Computed values

| Compound | Case | Theory | Remark | Energy barrier with respect to the adsorbed state [eV] | TS energy relative to separated reactants [eV] | ΔE$_{r}$ for forming the adsorbed products from the non-interacting reactants [eV] | ΔE, separated reactants → separated products [eV] | ΔE$_{des}$ (gaseous product) [eV] |
|---|---|---|---|---|---|---|---|---|
| amorphous SiO$_{2}$ with 4.1 OH per 100 Å² of surface | reaction C4H12NSi* + NH3 → C4H14N2Si + H* at a full inhibitor layer of bis(dimethylamino)dimethylsilane (bound by SiMe2(NMe2)2 + H* → SiC4H12N* + C2H7N; 2.1 per nm²), surface cell area 1.45 nm² | rev-vdW-DF2//r2SCAN+rVV10 | r2SCAN+rVV10 missed its lab check on layers' densities and losses; one patch of a glass that a learned potential made; the slab has a lower form | 1.02 | 0.71 | 0.12 | 1.14 | 1.02 |